Calculated properties

r2SCAN + T-matrix and Boltzmann transport gives Mg on In's site in ZnInGaO4 [R3m] (ordered model, charge -1, no free-carrier scattering, 1e20 defects/cm³, 300 K, relaxation-time approximation) (remark: this method missed its lab check on dopants that give free carriers; the defect's scattering is probably a little low; the real, disordered material conducts heat much less well) a phonon mean free path Λ corresponding to a normalized cumulative thermal conductivity of 50% of 180 nm.